Calculated properties

formula & space group & case & theory & remark & result \\
\hline
tetragonal YSc2Ga2N5 & I4/mmm & on the lattice of YSc2In2N5 & r²SCAN & - & ⟨dNN⟩ 2.182 Å; average nearest-neighbor distance at the 6-coordinate Ga site 2.325 Å \\
orthorhombic CoB & Pnma & +3% biaxial strain in the (010) plane, other dimensions held & r²SCAN & - & ⟨dNN⟩ 1.978 Å; minimum distance from B to its nearest neighbors 1.840 Å; maximum first-shell bond length around boron 2.162 Å \\
chalcopyrite CdGeAs2 & - & +2.4% shear strain between [001] and [110] & r²SCAN & - & ⟨dNN⟩ 2.490 Å; minimum distance from Ge to its nearest neighbors 2.435 Å; maximum first-shell bond length around germanium 2.457 Å \\
monoclinic Zn6Te5S & Cm & +2% biaxial strain in the (001) plane, other dimensions held & r²SCAN+D3(BJ) & - & ⟨dNN⟩ 2.545 Å; minimum distance from Te to its nearest neighbors 2.629 Å; maximum first-shell bond length around tellurium 2.827 Å \\
CdIn2GeO6 & R-3 & on the lattice of CdIn2SiO6 & r²SCAN & - & ⟨dNN⟩ 1.950 Å; average nearest-neighbor distance at the 6-coordinate Ge site 1.875 Å \\
BaCd2 & Fd-3m & on the lattice of BaIn2 & r²SCAN & - & ⟨dNN⟩ 3.394 Å; average nearest-neighbor distance at the 6-coordinate Cd site 3.210 Å \\
trigonal MgLaAg2Cu2 & P-3m1 & on the lattice of MgLaAg2Zn2 & r²SCAN & - & ⟨dNN⟩ 2.794 Å; average nearest-neighbor distance at the 10-coordinate Cu site 2.963 Å \\
NbMo & Fd-3m & on the lattice of VMo & r²SCAN & - & ⟨dNN⟩ 2.653 Å; average nearest-neighbor distance at the 8-coordinate Nb site 2.653 Å \\
hexagonal LiO & P-62m & +3% uniaxial strain along [1-100], other dimensions held & r²SCAN & - & ⟨dNN⟩ 1.775 Å; minimum distance from Li to its nearest neighbors 1.990 Å; maximum first-shell bond length around lithium 2.136 Å \\
orthorhombic NbTi & Cmmm & on the lattice of NbAl & r²SCAN & - & ⟨dNN⟩ 2.819 Å; average nearest-neighbor distance at the 12-coordinate Ti site 2.879 Å \\
La2Rh6BC & Fm-3m & on the lattice of Sm2Rh6BC & PBEsol & - & ⟨dNN⟩ 2.238 Å; average nearest-neighbor distance at the 12-coordinate La site 2.945 Å \\
rhombohedral CdGaAsSe & R3m & on the lattice of CdGaAsS & r²SCAN & - & ⟨dNN⟩ 2.446 Å; average nearest-neighbor distance at the 4-coordinate Se site 2.539 Å \\
rhombohedral Hf2Mo3Pt & R-3m & on the lattice of Hf2Ta3Pt & r²SCAN & - & ⟨dNN⟩ 2.875 Å; average nearest-neighbor distance at the 6-coordinate Mo site 2.722 Å \\
NaLi2As & Fm-3m & on the lattice of NaLi2Sb & r²SCAN & - & ⟨dNN⟩ 2.945 Å; average nearest-neighbor distance at the 8-coordinate As site 2.945 Å \\
triclinic KAuSe2O8 & P-1 & on the lattice of RbAuSe2O8 & r²SCAN & - & ⟨dNN⟩ 1.782 Å; average nearest-neighbor distance at the 12-coordinate K site 3.151 Å \\
orthorhombic ordered CuSn0.5Si0.5O3 & Pmm2 & +0.75% shear strain between [100] and [010] & HSE06 & not the ground state & ⟨dNN⟩ 1.817 Å; minimum distance from Si to its nearest neighbors 1.623 Å; maximum first-shell bond length around silicon 1.682 Å \\
rhombohedral CdAlSbTe & R3m & on the lattice of CdAlBiTe & r²SCAN & - & ⟨dNN⟩ 2.737 Å; average nearest-neighbor distance at the 4-coordinate Sb site 2.767 Å \\
tetragonal ordered BeMgSe0.5Te1.5 & P-4m2 & on the lattice of Be2Mg2STe3 & HSE06 & - & ⟨dNN⟩ 2.498 Å; average nearest-neighbor distance at the 4-coordinate Se site 2.334 Å \\
rhombohedral RbYIn2F6 & R3 & - & PBEsol & - & ⟨dNN⟩ 2.289 Å; unit-cell edge length a 6.702 Å; mean first-shell distance ⟨R⟩ for the F site 2.180 Å \\
rhombohedral ordered Mg0.25Zn0.75Se & R3m & on the lattice of CdZn3Se4 & HSE06 & - & ⟨dNN⟩ 2.500 Å; average nearest-neighbor distance at the 4-coordinate Mg site 2.565 Å \\
La2InCuSi2 & P-6m2 & on the lattice of La2AgCuSi2 & r²SCAN & - & ⟨dNN⟩ 2.731 Å; average nearest-neighbor distance at the 3-coordinate In site 2.518 Å \\
rhombohedral In3Al2As3Bi2 & R3m & on the lattice of In3Al2As3Sb2 & r²SCAN & - & ⟨dNN⟩ 2.595 Å; average nearest-neighbor distance at the 4-coordinate Bi site 2.748 Å \\
rhombohedral TaW3Mo3Al & R3 & on the lattice of TaNb3Mo3Al & r²SCAN & - & ⟨dNN⟩ 2.624 Å; average nearest-neighbor distance at the 14-coordinate W site 2.974 Å \\
tetragonal ordered Ta0.5Nb0.5Co2Al3 & I4/mmm & on the lattice of TaNbRh4Al6 & r²SCAN & - & ⟨dNN⟩ 2.583 Å; average nearest-neighbor distance at the 8-coordinate Co site 2.522 Å \\